{"formula": "SrCuBi", "sg": "P63/mmc, no. 194", "xc": "r2SCAN+rVV10", "Sr-4d N(E_F) per eV per Sr atom": 0.022, "Cu-3d N(E_F) per eV per Cu atom": 0.002, "Bi-6s N(E_F) per eV per Bi atom": 0.001, "Bi-6p N(E_F) per eV per Bi atom": 0.005}
{"formula": "BaNi2Ir", "sg": "R3m, no. 160", "xc": "DFT (r2SCAN)", "real part of the dielectric function at 633 nm": -3.7, "imaginary part of the dielectric constant at a wavelength of 633 nm": 16}